Calculations on P substituting for Te in Li8N2Te (I41md) (1 in 4) with hybrid DFT (HSE06) (remark: doubtful) yield a cell spin magnetic moment of 0.265 μ_B and a largest atomic spin magnetic moment of 0.051 μ_B.

Calculations on Cu at the Ni position in rubidium cadmium nickel fluoride Rb<sub>2</sub>CdNiF<sub>6</sub> (Fm-3m) (site fraction 1/4) with TM (remark: not the ground state) yield a cell spin magnetic moment of 7 μ_B and a largest atomic spin magnetic moment of 1.724 μ_B.

With DFT (r2SCAN), we obtain for a neutral vacancy on the I sublattice in K<sub>5</sub>PdO<sub>2</sub>I (P4/mmm) (36-atom supercell) a cell spin magnetic moment of 1 μ_B and a largest atomic spin magnetic moment of 0.011 μ_B.

With DFT (r2SCAN), we obtain for Te substituting for V in Ca3V2O8 (C2/m) (1 in 8) a cell spin magnetic moment of 1 μ_B and a largest atomic spin magnetic moment of 0.315 μ_B.